| compound | functional | remark | ΔE relative to the WC-type structure [meV atom⁻¹] |
|---|---|---|---|
| zinc-blende titanium mononitride | WC | doubtful: it includes the strain energy of another functional's geometry | 13.92 |